First-principles data

| formula | case | functional | remark | result |
|---|---|---|---|---|
| pristine amorphous HfO2 | tetrakis(dimethylamido)hafnium adsorbed on a full inhibitor layer of (dimethylamino)trimethylsilane (bound by SiMe3(NMe2) → SiC3H9* + C2H6N*; 0.8 per nm²), 1.19 nm² surface unit cell | rev-vdW-DF2//r2SCAN+rVV10 | not checked against measurements; one patch of a glass that a learned potential made | E_ads of the molecule (negative = bound) -1.45 eV |
| clean (111) surface of copper | reaction Co(CO)3(NO) → Co(CO)2(NO)* + CO* at a full inhibitor layer of butanethiol (bound by BuSH → C4H9S* + ½ H2; 6.1 per nm²), 1.48 nm² surface unit cell, gas-phase pressure of 10 Pa | transition-state theory on r2SCAN+rVV10 | not checked against measurements; from a constrained structure, not a true saddle; the inhibitors move aside, over an unknown barrier; with estimated vibrations | base-10 logarithm of the Arrhenius A factor for reaction from the adsorbed precursor state in s⁻¹ at 250 °C 12.5; log10 of the rate constant from the adsorbed state in s⁻¹ at 250 °C -21.4 |
| bare W(110) | reaction C2H5S* + H2 → C2H6S + H* at a full inhibitor layer of diethyl sulfide (bound by Et2S → C2H5S* + C2H5*; 2.7 per nm²), 1.48 nm² cell | r2SCAN+rVV10 | this method missed its lab check on layers' densities and losses; the reference surface relaxed to a lower form | overall reaction energy, separated reactants to separated products 1.75 eV |
| bare TiN(100) | (ethylcyclopentadienyl)(pyrrolyl)ruthenium adsorbed on a full inhibitor layer of aniline (bound by aniline → C6H6N* + ½ H2; 4.5 per nm²), less one molecule per cell,, 1.78 nm² cell | optB88-vdW//r2SCAN+rVV10 | not checked against measurements | E_ads of the molecule (negative = bound) -0.76 eV |